Simulation summary

Mo2CH (R-3m) by r2SCAN → mean atomic volume 9 Å³ per atom